Simulation summary

1. (101) L10 MnGa surface [P4/mmm, no. 123]: r²SCAN work function 4.54 eV
2. Na2Zr4(NO4)(PO4)5 [C2, no. 5], spin polarisation off: HSE06 formation energy -2.58 eV per atom
3. La2Ir3Ge5 [Ibam], (021) surface: r²SCAN work function 3.98 eV
4. BaInP [Pnma, no. 62]: r²SCAN theoretical band gap 0.27 eV